Computed values

crystal, case, functional, remark, result
the gas-phase dissociative ionization e⁻ + HfClBr3 → HfClBr2⁺ + Br + 2 e⁻, -, PBE0-D3(BJ)//ωB97X-D3(BJ), not checked against measurements, thermochemical threshold energy at 0 K 12.12 eV
wurtzite Al0.67Sc0.33N with B on 16.7% of the cation sites, "(0001) film at -1% biaxial strain, one quasi-random Al24Sc16B8N48 cell", DFT-LDA, the same calculation in r2SCAN+rVV10 missed its lab check, optical permittivity perpendicular to c 5.79; optical permittivity along c 5.89
Pca2_1 HfO2 (001) slab in vacuum (6 cation layers), "polar along c, 1 N_O (positive face) and 1 F_O (negative face) per 26 Å² surface cell", r2SCAN+rVV10, not checked against measurements; the k-mesh can miss a band edge, "electron affinity (from the bulk band edge, polarization's positive face) 2.42 eV; electron affinity (from the bulk band edge, polarization's negative face) 2.75 eV"
"reaction SiH2(SiH3)-SiH3 + H2O (Si-Si cleavage, aqueous, Si cluster model)", "3 additional explicit water molecules, pure water, direct pathway without an adduct", PBE0-D3(BJ)/SMD//B3LYP-D4, this method missed its lab check, "Gibbs energy barrier at 25 °C (largest rise from the reactants or any minimum reached first) 128.6 kJ/mol; log10 of the Eyring rate per bond in s⁻¹ (25 °C, in pure water) -9.7"